DFT results

Q: What does r2SCAN-D4//ωB97X-D3(BJ) give for the gas-phase dissociative electron attachment e⁻ + PdCp2 → PdCp + Cp⁻ (remark: not checked against measurements; a ground state's spin is unsure; a structure keeps a stray imaginary mode)?
A: The 0 K thermochemical threshold energy is 1.03 eV.

Task: estimate the r2SCAN+rVV10 result for the band of the bend of OH bonded to Hf (one mode per cell) at the reacting site before the step O-H* + MoOCl4 → O-MoOCl3* + HCl on hydroxylated (-111) surface of monoclinic HfO2 with 2.3 terminal OH/nm² and 2.3 bridging OH/nm² (simulation cell of 1.3 nm²) (remark: such values missed their lab check in r2SCAN+rVV10; other bonds also changed, which the equation doesn't show).
Answer: vibrational frequency in the harmonic approximation 693 cm^-1

Task: estimate the RPBE//rev-vdW-DF2 result for an adlayer of atomic Cl on Al-terminated Ni2Al3(10-11) (1.21 nm² cell) (remark: not checked against measurements; the surface itself rearranges).
Answer: adlayer formation energy per adsorbate at 11.6/nm², with gas-phase Cl2 as the reference state -1.65 eV

Task: estimate the DFT-PBEsol result for a single Ir adatom on 3% biaxially tensile-strained Al(111) (remark: the same calculation in r2SCAN+rVV10 missed its lab check on metal adatoms; the adatom is metastable, as it's lower once it enters or rearranges the surface; it's partly embedded in the top layer).
Answer: adatom adsorption energy, E_ads = E(slab+atom) − E(slab) − E(atom) -8.279 eV

Task: estimate the optB86b-vdW result for monolayer PtSe2 on a polar monolayer of α-In2Se3-type Ga2Se3 (1×1 on 1×1 cells, the polar layer strained to fit, the polar layer's dipole towards PtSe2, which lies on its fourfold side) (remark: not checked against measurements; sensitive to the choice of valence shells).
Answer: interlayer binding energy per unit area 20.93 meV/Å^2 and vertical distance between the nearest atomic planes of adjacent layers 3.030 Å

Task: estimate the LAK ΔSCF on r2SCAN geometries result for a Zn atom (neighbours O at 1.93, 1.98, 2.07 and 2.08 Å; nearest metal Zn at 2.81 Å) in a-GaZnO (Ga:Zn = 1:2) (sample 6, generated by quenching, no defect introduced) (remark: not checked against measurements; a learned potential made the glass).
Answer: Zn 2p core-level binding energy shift relative to the Zn average in the defect-free film 0.58 eV

Q: What does PBEsol ΔSCF on r2SCAN+rVV10 geometries give for a C atom (bonded to 3 H and N; one of 3 alike) of intact adsorbed NMe3 on clean NiSi(010) (Pnma setting, b the shortest axis) (adsorbate coverage of 0.89 per nm²) (remark: its lab check passed, but had no case like this; the thin slab distorts; the surface is metastable, as it has a lower form)?
A: The C 1s core-level binding energy relative to E_F (calibrated against one experimental peak) is 286.19 eV.

Q: What does harmonic transition-state theory on rev-vdW-DF2 give for the reaction HI* → H* + I* on Ru(0001) precovered with 0.6 cymene per nm² (1.59 nm² cell, cymene: p-cymene) (remark: this method missed its lab check on clean surfaces' barriers; the path may rise further; only an estimate, as no saddle converged)?
A: The log10 of the reverse rate constant in s⁻¹ at 300 °C, per site at unit coverages is -7.7.

Task: estimate the HISS result for a threefold-coordinated Si atom with one dangling bond and three C neighbours, near the interface between Al2O3 and 4H-SiC(0001) (0.9 Å into the 4H-SiC from interface 1, the Si face, (0001), of 4H-SiC against Al2O3, total charge -1, reaction: among the atoms of Si-H + H in a bond of the channel, a step that breaks C-H, Si-H, O-Al and Al-O and forms Si-C, Si-H, O-Al, Al-O, Al-H, Al-O, O-Al and Al-H) (remark: one path at one site in one model; a more direct path may be much lower; more than one step, with one saddle converged; not checked against measurements).
Answer: energy barrier from the initial state to the transition state 1.20 eV and reverse reaction barrier 3.80 eV

Q: What does DFT-PBEsol give for the band of the umbrella of CH3 bonded to N (2 modes per cell) at the reacting site after the step N-Hf(NH2)(NMe2)2* + NH3 → N-Hf(NH2)2(NMe2)* + HNMe2 (earlier: Hf(NMe2)4 binds at N-H and loses NMe2 as HNMe2, then NH3 replaces the grafted group's NMe2 with NH2, releasing HNMe2) on β-Si3N4(0001) with 6.0 NH2/nm² and 6.0 NH/nm² (simulation cell of 1.5 nm²) (remark: not checked against measurements; another conformer than in r2SCAN+rVV10; the product may have lower forms)?
A: The absolute IR intensity A per cell (E-field perpendicular to the surface) is 0.3 km/mol.

Task: estimate the r2SCAN-D4//ωB97X-D3(BJ) result for the product complex of the gas-phase protolysis MnCp2 + HI → MnCpI + CpH (sextet) (remark: not checked against measurements; a ground state's spin is unsure).
Answer: enthalpy change from the free reactants at 298 K -103.2 kJ mol⁻¹

Task: estimate the HSE06-D3(BJ) result for the band of the skeletal bend at N bonded to two C and Mg (mixed with the Mg-N stretch of N bonded to two C and Mg; rock of CH3 bonded to N; one mode per cell) at the reacting site after the step SiMe3(NMe2) → SiMe3* + NMe2* on clean MgO(100) slab (simulation cell of 1.4 nm²) (remark: not checked against measurements; the product may have lower forms).
Answer: absolute IR intensity A per cell (E-field perpendicular to the surface) 8.8 km/mol

Task: estimate the hybrid DFT (HSE06) result for the yttrium-hydrogen pair (Y_Zr–H_i) in ordered Hf0.5Zr0.5O2 (Pc) (ordered phase of the alloy, minimum-energy defect configuration at each q) (remark: not checked against measurements).
Answer: defect relaxation volume in charge state -2 at E_F = E_VBM 9.0 Å3, relaxation volume ΔV_rel of the -2 charge state, Fermi energy at the conduction band edge 5.5 Å3, gradient of formation energy against tensile biaxial strain, (001) plane, charge -2, p-type limit (E_F at VBM) -77 meV/% and strain derivative of the defect formation energy under uniaxial tension along [100], charge state -2, Fermi level at the VBM 28 meV/%

Task: estimate the DFT (r2SCAN) result for the polar o-phase of Hf0.5Zr0.5O2 (Pca2₁) (lattice-matched to the polar phase's (011) plane under +1% biaxial strain, own minimum-energy orientation, cation disorder from a single Hf16Zr16O64 SQS) (remark: not checked against measurements).
Answer: energy above the polar Pca2_1 film 0.0 meV per formula unit

Task: estimate the optB86b-vdW on r2SCAN geometries result for osmium diffusion via vacancies in Al1 Mo3 (Pm-3n) (Mo-site substitutional–vacancy pair, vacancy also on the Mo site) (remark: not checked against measurements; an upper bound; activation energies built on it missed their lab check).
Answer: migration barrier E_m (∥ [100]) 3.33 eV, upper bound on the barrier to 3D long-range migration, E_m 3.37 eV and E_saddle,max (solute hops) − E_min (solute–vacancy pair) 2.31 eV

Task: estimate the hybrid DFT (HSE06) result for a regular Si–Si bond with an extra F near the interface of SiO2 on Si0.75Ge0.25(001) strained to the silicon lattice (1.6 angstroms inside the Si0.75Ge0.25 from interface 1) (remark: one site in one model; not checked against measurements).
Answer: E_bind(F) referenced to F interstitial 8.4 Å deep in Si0.75Ge0.25, E_F at valence-band maximum of Si0.75Ge0.25, positive for binding 1.16 eV and E_b (positive = bound) vs. F_i at 8.4 Å depth in Si0.75Ge0.25, E_F = (E_V + E_C)/2 of Si0.75Ge0.25 1.16 eV

Task: estimate the LAK on r2SCAN geometries result for an O atom (bonded to 4 In; 2.80 Å from the defect) at an O vacancy (charge 0; the missing O was bonded to 4 In; nearest metals In at 1.8 Å, In at 2.0 Å, In at 2.4 Å, In at 2.7 Å and In at 3.9 Å) in amorphous In-Ga-Zn oxide (In:Ga:Zn = 10:1:1) (remark: such values missed their lab check; a learned potential made the glass).
Answer: NQCC C_Q for ¹⁷O -2.26 MHz

Task: estimate the RPBE on rescaled r2SCAN geometries result for an extra C atom in amorphous Ta4N (in one cell, at the highest saddle of the easiest endless path, with nearby atoms Ta 2.01, Ta 2.02, Ta 2.11, Ta 2.20 Å away, without zero-point energy) (remark: not checked against measurements; a cell of the glass isn't fully settled; the settled glass's own saddles weren't calculated, which makes the barrier unsure; for H in metallic glasses such barriers are mostly above the measured ones; a learned potential made the glass).
Answer: activation energy for permeation per atom, referenced to carbon in diamond 0.72 eV

Task: estimate the HSE06 ΔSCF on r2SCAN geometries result for a Ga atom (neighbours O at 1.91, 1.92 and 2.04 Å; H at 1.53 Å; nearest metal Ga at 3.15 Å; 1.53 Å from the defect) at an O vacancy with one H 2.5 Å away (charge -1; as H on metal; the missing O was bonded to 2 Ga and 1 Zn; the metals nearest to the vacant site are Ga at 1.4 Å, Zn at 1.6 Å, Ga at 2.9 Å, Ga at 3.4 Å and Zn at 3.4 Å) in amorphous In-Ga-Zn oxide (In:Ga:Zn = 2:3:1) (remark: not checked against measurements; a learned potential made the glass; metals trap two of the electrons, and in HSE06 such forms are almost never as stable as charge +1; without the cell's charged background, about 0.2 eV higher per unit of positive charge).
Answer: Ga 2p core-level binding energy shift relative to the Ga average in the defect-free film 0.24 eV

Q: What does DD-PBE0 on HSE06 geometries give for Mo on Ga's site in β-Ga2O3 (C2/m) (charge 0, spin 3/2, on the Ga site with 6 O at a mean 2.00 Å, about Cs symmetry, nucleus: Ga with 4 O at 1.83 to 1.86 Å, 3.33 Å from the atom with the most spin)?
A: The C_Q(⁶⁹Ga) is 18.4 MHz and the spin density integrated over the atom's Voronoi cell is 0.004 electrons.

Q: What does HISS give for chlorine substituting for oxygen in amorphous gallium zinc oxide with Ga:Zn = 5:1 (in place of an O atom that had two Ga neighbors at 1.81 and 1.92 Å and one Zn neighbor at 2.02 Å) (remark: a learned potential made the glass; not checked against measurements; one site in one model)?
A: The Fermi level, counted upwards from the conduction band minimum, at which the ion takes two electrons and parts into a neutral O vacancy and a distant ion (charge +1) is -0.53 eV.

Task: estimate the rev-vdW-DF2 result for the decomposition of SiH4* to SiH3* + H* over silicon-terminated NbSi2(10-12) with preadsorbed niobium (16.9 atoms/nm²) (A = 1.53 nm²) (remark: this method missed its lab check on clean surfaces' barriers; the surface itself rearranges; counts from the reactant's rearranged layer; the layer is metastable; the clean surface's value is doubtful).
Answer: transition-state energy relative to that on the clean surface, both referenced to the gas phase -1.49 eV

Task: estimate the ωB97X-D3(BJ) result for the reactant complex of the gas-phase addition MoOCl4 + SiH3N(CH3)2 → Mo(N(CH3)2)(SiH3O)Cl4 (2S+1 = 1).
Answer: entropy relative to the separated reactants at 298 K and 1 bar -194.2 J/(mol K) and Hirshfeld charge of the first reactant fragment -0.15 e

Q: What does LAK with a full core hole on r2SCAN geometries give for an O atom (neighbours Ga at 1.81 Å (which has 4 O), In at 2.09 Å (5 O), In at 2.13 Å (6 O)) in a-InGaO (In:Ga = 3:1) (quenched sample no. 5, free of defects, convolved with a 1 eV broadening function, energies calibrated on the observed peak of ZnO) (remark: not checked against measurements; a learned potential made the glass)?
A: The cross section at the 1st of 3 maxima in the O K-edge NEXAFS spectrum is 0.89 Mb, the oxygen K-edge photoabsorption cross section at peak 2 of 3 is 1.01 Mb and the O K-edge absorption cross section at the 3rd of 3 peaks is 0.53 Mb.